First-principles data

Crystal  Space group  Functional  Calculated bandgap [eV]
MgLaZnIn  F-43m  AM05  0.00